hexagonal K₂OSe in #187 by PBE -> calculated density 2.615 g/cm³, average nearest-neighbor distance ⟨dNN⟩ 2.553 Å, unit-cell edge length a 4.874 Å, c 10.69 Å, average nearest-neighbor distance at the 6-coordinate K site 3.135 Å
PbSi3C4 in Amm2, Pm order by PBE+D3(BJ) (remark: doubtful: it includes the strain energy of another functional's geometry) -> energy per atom referenced to the Amm2 atomic arrangement -0.005 meV atom⁻¹